DFT results

Crystal; Case; Theory; Remark; Mean tilt of the tails from the surface normal [degrees]
clean Ag(111) single-crystal surface; ordered monolayer of the phosphonic acid C11H23O3P (R-PO(OH)2 → RPO3H* + ½ H2, R = undec-10-enyl), 2-molecule cell, 3.97 molecules/nm²; rev-vdW-DF2; "this kind of calculation missed its lab check; such tilts were far too large"; 44